DFT results

We ran PBEsol on r²SCAN geometries on one impact of a neutral 5 eV Cl atom on Si(100)-(2×1), with one Br on each dimer atom (incident along the normal, aimed at a point 0.1 Å from the highest Si atom, on a line that passes 0.77 Å from Br 2.1 Å above the top and 0.10 Å from Si at the top, slab at 0 K, at the moment of the greatest force on the projectile) (remark: not checked against measurements; one trajectory, not a mean) and found that its potential energy referenced to the undisturbed surface and a distant projectile is 2.26 eV.